a-InGaZnO₄ at a low density of 5.53 g/cm³, O atom (neighbours Ga at 1.91 Å (which has 4 O), Zn at 1.98 Å (4 O), Zn at 2.12 Å (4 O), Zn at 2.13 Å (5 O); 2.46 Å from the defect) at an O vacancy (charge +2; the missing O was bonded to 1 In, 1 Ga and 2 Zn; nearest metals Zn at 1.5 Å, Ga at 2.3 Å, In at 2.4 Å, Ga at 3.2 Å and Zn at 3.3 Å), 1 eV smearing, energy calibration from the experimental ZnO peak position | r2SCAN with a full core hole (remark: such values missed their lab check; a learned potential made the glass) | rising-edge energy at 0.25 Mb in the O K-edge absorption spectrum 532.08 eV | center of gravity of the O K-edge absorption from 528 to 548 eV 538.30 eV | O K-edge XAS peak position (1st of 3 peaks) 534.1 eV | energy of the 2nd of 3 maxima in the oxygen K-edge X-ray absorption spectrum 536.1 eV | O K-edge absorption peak energy (3rd of 3 peaks) 541.4 eV
amorphous In-Ga-Zn-O (In:Ga:Zn = 1:4:1), O atom (neighbours Ga at 1.82 Å (which has 4 O), Ga at 1.87 Å (5 O), Ga at 2.03 Å (5 O); 2.81 Å from the defect) at an O vacancy (charge 0; the missing O was bonded to 1 In and 2 Ga; nearest metals Ga at 1.8 Å, In at 1.8 Å, Ga at 2.6 Å, Ga at 3.3 Å and Ga at 3.3 Å), 1 eV smearing, energy calibration from the experimental ZnO peak position | r2SCAN with a full core hole (remark: such values missed their lab check; a learned potential made the glass) | rising-edge energy at 0.25 Mb in the O K-edge absorption spectrum 532.52 eV | center of gravity of the O K-edge absorption from 528 to 548 eV 538.82 eV | O K-edge XAS peak position (1st of 3 peaks) 535.4 eV | energy of the 2nd of 3 maxima in the oxygen K-edge X-ray absorption spectrum 538.2 eV | O K-edge absorption peak energy (3rd of 3 peaks) 540.5 eV
amorphous In-Ga-Zn-O (In:Ga:Zn = 1:1:2), O atom (neighbours Ga at 1.83 Å (which has 4 O), Zn at 1.89 Å (3 O), In at 2.11 Å (5 O); 3.67 Å from the defect) at an O vacancy (charge +2; the missing O was bonded to 1 In and 2 Zn; nearest metals Zn at 2.0 Å, Zn at 2.4 Å, In at 2.7 Å, Ga at 3.1 Å and Ga at 3.5 Å), 1 eV smearing, energy calibration from the experimental ZnO peak position | r2SCAN with a full core hole (remark: such values missed their lab check; a learned potential made the glass) | rising-edge energy at 0.25 Mb in the O K-edge absorption spectrum 531.94 eV | center of gravity of the O K-edge absorption from 528 to 548 eV 538.80 eV | O K-edge XAS peak position (1st of 5 peaks) 533.0 eV | energy of the 2nd of 5 maxima in the oxygen K-edge X-ray absorption spectrum 534.7 eV | O K-edge absorption peak energy (3rd of 5 peaks) 537.3 eV | photon energy of the 4th of 5 absorption maxima at the oxygen K edge 539.9 eV
amorphous In-Ga-Zn-O (In:Ga:Zn = 2:1:2), O atom (neighbours Ga at 1.91 Å (which has 5 O), Zn at 1.93 Å (4 O), Zn at 1.97 Å (5 O)), pristine structure from quench run 6, 1 eV line broadening, absolute energy scale set by the measured peak of ZnO | r2SCAN with a full core hole (remark: such values missed their lab check; a learned potential made the glass) | rising-edge energy at 0.25 Mb in the O K-edge absorption spectrum 531.80 eV | center of gravity of the O K-edge absorption from 528 to 548 eV 538.55 eV | O K-edge XAS peak position (1st of 3 peaks) 534.6 eV | energy of the 2nd of 3 maxima in the oxygen K-edge X-ray absorption spectrum 538.8 eV | O K-edge absorption peak energy (3rd of 3 peaks) 543.7 eV
a-GaZnO (Ga:Zn = 5:1), O atom (of a hydroxyl; neighbours Ga at 1.90 Å (which has 4 O), Zn at 1.97 Å (4 O); H at 1.032 Å; 1.03 Å from the defect) at interstitial H (charge +1; as a hydroxyl; nearest metals Ga at 2.3 Å, Zn at 2.3 Å, Ga at 2.7 Å, Ga at 3.0 Å and Ga at 3.6 Å), 1 eV smearing, energy calibration from the experimental ZnO peak position | r2SCAN with half a core hole (remark: such values missed their lab check; a learned potential made the glass) | rising-edge energy at 0.25 Mb in the O K-edge absorption spectrum 533.56 eV | center of gravity of the O K-edge absorption from 528 to 548 eV 540.45 eV | O K-edge XAS peak position (1st of 4 peaks) 535.6 eV | energy of the 2nd of 4 maxima in the oxygen K-edge X-ray absorption spectrum 538.2 eV | O K-edge absorption peak energy (3rd of 4 peaks) 542.4 eV | photon energy of the 4th of 4 absorption maxima at the oxygen K edge 546.2 eV
a-GaZnO (Ga:Zn = 1:5), O atom (neighbours Ga at 1.80 Å (which has 3 O), Zn at 2.06 Å (4 O), Zn at 2.11 Å (4 O), Zn at 2.16 Å (4 O); 2.41 Å from the defect) at an O vacancy (charge +2; the missing O was bonded to 2 Ga and 1 Zn; nearest metals Ga at 1.9 Å, Zn at 2.2 Å, Zn at 3.3 Å, Zn at 3.5 Å and Zn at 3.5 Å), 1 eV smearing, energy calibration from the experimental ZnO peak position | r2SCAN with a full core hole (remark: such values missed their lab check; a learned potential made the glass; includes a lasting rearrangement of the glass) | rising-edge energy at 0.25 Mb in the O K-edge absorption spectrum 531.13 eV | center of gravity of the O K-edge absorption from 528 to 548 eV 538.49 eV | O K-edge XAS peak position (1st of 4 peaks) 532.9 eV | energy of the 2nd of 4 maxima in the oxygen K-edge X-ray absorption spectrum 538.3 eV | O K-edge absorption peak energy (3rd of 4 peaks) 541.1 eV | photon energy of the 4th of 4 absorption maxima at the oxygen K edge 544.8 eV
amorphous In-Ga-Zn-O (In:Ga:Zn = 3:1:1), O atom (neighbours In at 2.03 Å (which has 5 O), In at 2.04 Å (5 O), In at 2.16 Å (6 O); 3.88 Å from the defect) at an O vacancy (charge 0; the missing O was bonded to 1 In and 2 Ga; nearest metals In at 1.4 Å, Ga at 1.8 Å, Ga at 2.3 Å, In at 3.5 Å and In at 3.5 Å), 1 eV smearing, energy calibration from the experimental ZnO peak position | LAK with a full core hole on r2SCAN geometries (remark: such values missed their lab check; a learned potential made the glass; it may ionize in a larger cell) | rising-edge energy at 0.25 Mb in the O K-edge absorption spectrum 531.03 eV | center of gravity of the O K-edge absorption from 528 to 548 eV 538.51 eV | O K-edge XAS peak position (1st of 4 peaks) 532.6 eV | energy of the 2nd of 4 maxima in the oxygen K-edge X-ray absorption spectrum 536.8 eV | O K-edge absorption peak energy (3rd of 4 peaks) 539.5 eV | photon energy of the 4th of 4 absorption maxima at the oxygen K edge 542.0 eV
amorphous In-Ga-Zn-O (In:Ga:Zn = 2:3:1), O atom (neighbours Ga at 1.86 Å (which has 4 O), In at 2.05 Å (5 O), Ga at 2.23 Å (5 O)), pristine structure from quench run 6, 1 eV line broadening, absolute energy scale set by the measured peak of ZnO | r2SCAN with half a core hole (remark: such values missed their lab check; a learned potential made the glass) | rising-edge energy at 0.25 Mb in the O K-edge absorption spectrum 531.66 eV | center of gravity of the O K-edge absorption from 528 to 548 eV 538.40 eV | O K-edge XAS peak position (1st of 3 peaks) 534.2 eV | energy of the 2nd of 3 maxima in the oxygen K-edge X-ray absorption spectrum 536.1 eV | O K-edge absorption peak energy (3rd of 3 peaks) 544.7 eV